Simulation summary

| Compound | System | Method | Remark | Result |
|---|---|---|---|---|
| amorphous Si2N2O with 1.7 NH2, 3.4 OH and 3.4 NH per nm² | etch step (*N)(*O)2Si(OH) + H2O(g) → (*N)(*O)Si(OH)2 + *OH (H2O breaking the Si-O back bond), at the Si that starts bonded to O at 1.62, O at 1.63, O at 1.63 and N at 1.71 Å, whose 1.63 Å bond breaks, 1.18 nm² cell | HSE06-D3(BJ)//r2SCAN+rVV10 | r2SCAN+rVV10 missed its lab check on barriers; a higher saddle may lie on the way; its edge-sharing tetrahedra may be unusually reactive; one patch of a glass that a learned potential made; one site of one small amorphous model; the surface is metastable, as it has a lower form | activation energy from the adsorbed state 1.78 eV; relative TS energy (separated reactants = 0) 0.83 eV; reverse barrier height 0.42 eV |
| β-Si3N4(0001) with 6.0 F and 6.0 NH per nm² | etch step (*N)2SiF2 + CHF3(g) → (*N)SiF3 + *N(CHF2) (CHF3 breaking the Si-N back bond; once the site has reacted with 1 HF; the site also has a dative bond to *NH2), 1.50 nm² cell | rev-vdW-DF2//r2SCAN+rVV10 | r2SCAN+rVV10 missed its lab check on barriers | activation energy from the adsorbed state 2.56 eV; relative TS energy (separated reactants = 0) 2.33 eV; reverse barrier height 1.96 eV; ΔE‡_overall (maximum of Ej − Ei with state j after state i) 2.56 eV |
| (111) surface of germanium with every outermost atom terminated by a single hydrogen atom | etch step (*Ge)GeH3 → *GeH + GeH2(g) (GeH2 leaving), 1.25 nm² cell | r2SCAN+rVV10 | this method missed its lab check on barriers; a lower path may exist; the products lie above the transition state; the saddle covers only part of the step | activation energy Ea 1.56 eV; max(E_later − E_earlier) over all pairs of states on the reaction pathway, desorption included 2.42 eV |
| mono-Cl-terminated Si(111), one Cl per top-layer Si | etch step F2(g) → F (on its neighbour Si) + F (on the site's own Si), with the surface's Si-Si and Si-Si (the named bond) parted, and Si-Cl formed (the first reaction of F2 near the Si-Si back bond of (*Si)2SiCl2; once the site has reacted with 1 Cl2), 1.15 nm² cell | RPBE//r2SCAN+rVV10 | r2SCAN+rVV10 missed its lab check on barriers; a structure isn't fully relaxed; an adsorbed atom starts beneath the surface; another bond may react more easily; includes the strain of a crowded layer | activation energy from the adsorbed state 0.73 eV; transition-state energy vs. reactants at infinite separation 0.81 eV; activation energy of the reverse reaction 7.54 eV; maximum energy climb along the reaction path, from any state to a later one 0.81 eV |
| hydroxylated monoclinic ZrO2(-111), with 4.5 bridging OH per nm² | reaction O-H* + Ti(OiPr)4 → O-Ti(OiPr)3* + iPrOH (first ligand exchange), 1.33 nm² cell | HSE06-D3(BJ)//r2SCAN+rVV10 | r2SCAN+rVV10 missed its lab check on barriers | activation energy from the adsorbed state 0.81 eV; relative energy of the TS (separated reactants = 0) -2.88 eV; reverse energy barrier from the product state before desorption 0.10 eV; overall barrier Eb (biggest climb from any state to a downstream state, up to and including desorption) 0.81 eV |
| hydroxylated α-Al2O3(0001) surface bearing 15.3 bridging OH per nm² | reaction O-H* + AsCl3 → O-AsCl2* + HCl (first ligand exchange), 1.37 nm² cell | r2SCAN+rVV10 | this method missed its lab check on barriers | activation energy from the adsorbed state 0.42 eV; relative energy of the TS (separated reactants = 0) -0.40 eV; reverse energy barrier from the product state before desorption 0.49 eV; overall barrier Eb (biggest climb from any state to a downstream state, up to and including desorption) 0.58 eV |
| α-cristobalite SiO2(101) with 4.9 single silanols per nm² | reaction O-H* + VO(OiPr)3 → O-V(OH)(OiPr)3* (addition across a double bond), 1.63 nm² cell | RPBE//r2SCAN+rVV10 | not checked against measurements | activation energy from the adsorbed state 1.21 eV; saddle-point energy relative to the separated reactants 1.32 eV; activation energy of the reverse reaction 0.28 eV; overall barrier height, largest energy difference between any state and a later, higher one 1.32 eV |
| H/diamond(001)-(2×1) | reaction H* + H* → H2(g) (recombinative desorption) at the two atoms of one dimer (C-H and C-H), 1.01 nm² cell | ωB97M-V//r2SCAN+rVV10 | r2SCAN+rVV10 missed its lab check on barriers; a spin crossing wasn't calculated; its electronic state is in doubt; the saddle may be that of another motion | forward activation energy, maximum minimum-to-transition-state rise 5.04 eV; back-reaction barrier (largest minimum-to-saddle climb) 1.18 eV |
| hydroxylated wurtzite ZnO(0001), with 5.6 bridging OH per nm² | reaction O-Sn(OMe)3* + H2O → O-Sn(OH)(OMe)2* + MeOH (co-reactant's ligand exchange; following O-H* + Sn(OMe)4 → O-Sn(OMe)3* + MeOH; the grafted Sn is bonded to one O and one OH of the surface), 1.08 nm² cell | ωB97M-V//r2SCAN+rVV10 | r2SCAN+rVV10 missed its lab check on barriers; a higher saddle may lie on the way; the barrier may be largely the molecule's release from another site; the polar slab has an unscreened field | activation energy from the adsorbed state 0.94 eV; saddle-point energy relative to the separated reactants -0.24 eV; energy barrier of the reverse surface reaction, from adsorbed products 0.41 eV; max(Ej − Ei) over all states i and later states j of the reaction path, including the desorbed state 1.17 eV |
| bare monoclinic HfO2(-111) | reaction CCTBA → CO* + C11H10Co2O5* (dissociative adsorption), 1.31 nm² cell | RPBE//r2SCAN+rVV10 | r2SCAN+rVV10 missed its lab check on barriers; a higher saddle may lie on the way; a lower path may exist; a more strongly bound state lies off this path | activation energy from the adsorbed state 3.32 eV; overall barrier height, largest energy difference between any state and a later, higher one 3.97 eV |
| Cl/Ge(001)-(2×1) | reaction SiH2Cl2(g) + Cl* → H* + SiHCl3(g) (exchange with a surface group; the two bonds swap partners) at a surface Sn atom next to Ge, 2.56 nm² cell | ωB97M-V//r2SCAN+rVV10 | not checked against measurements | activation energy from the adsorbed state 1.44 eV; saddle-point energy relative to the separated reactants 1.11 eV; energy barrier of the reverse surface reaction, from adsorbed products 1.68 eV; max(Ej − Ei) over all states i and later states j of the reaction path, including the desorbed state 1.44 eV |
| amorphous SiBCN with 8 at.% H (Si28B24N54C8H10 model) | reaction Si-N + HBr → Si-Br + H-N of one molecule with one Si-N bond, at the bond with the lowest transition state found | PBE0-D3(BJ) on r2SCAN+rVV10 geometries | barely checked against measurements; the glass is a bond-switching model; this glass's gap and easiest reactions may be those of defects; probably about 0.2 eV too low, to judge by coupled cluster on molecules; the molecule may have easier ways to react; the attacked bond doesn't fully break | ETS − E(lowest state of the molecule beside the bond) 0.15 eV |